Computed values

r²SCAN+rVV10 predicts that Cs2NaHgCl5 [Cmc2_1] has a computed min. direct gap of 3.03 eV and a computed E_gap with SO coupling of 2.92 eV. r2SCAN predicts that AgAuZn [P6_3/mmc] has a volume per atom of 16.4 Å3/atom. r2SCAN predicts that La6CuIn5 [Cmmm] has a product of resistivity and electron mean free path along the least favourable axis of 33.5 ×10⁻¹⁶ Ω m². r²SCAN+U gives CaLaFeCrO6 [Pc] an elastic tensor component C44 of 107 GPa, an elastic tensor component C55 of 97.7 GPa, an elastic tensor component C66 of 83.6 GPa, an elastic tensor component C15 of -1.0 GPa, an elastic tensor component C25 of 0.5 GPa and an elastic tensor component C35 of -1.8 GPa.